First-principles data

crystal; symmetry; theory; shear modulus [GPa]; Young's modulus [GPa]
Ba2Sc12Pd10CuSb12S2; P-4m2; DFT-r2SCAN; 42; 108
triclinic TlTmHfSe4; P-1, no. 2; r2SCAN+rVV10; 19; 48